DFT results

Compound & Space group & System & Method & Electron affinity [eV] \\
\hline
GeSb$_2$Se$_2$Te$_2$(10$\bar{1}$1) slab & R$\bar{3}$m & film thickness 10.6 Å & r2SCAN+rVV10 & 4.4 \\